{"formula": "Hg6S4SeTe", "sg": "Cm", "xc": "PET-OMat-S (machine-learned potential)", "remark": "without LO-TO splitting", "top zone-centre optical mode [cm^-1]": 247}
{"formula": "MnFe5CoGe", "sg": "P2/m", "case": "P2/m order with 32% unlike pairs", "xc": "DFT (r2SCAN)", "mean atomic volume [A^3/atom]": 12.0}
{"formula": "V2MoSi2", "sg": "P4/mbm", "xc": "hybrid DFT (HSE06)", "formation energy from the elements [eV atom⁻¹]": -0.51}
{"formula": "Co3Cu2Pd2Ni", "sg": "P-4m2", "xc": "v2-sregTM", "net magnetization [μB/atom]": 0.84}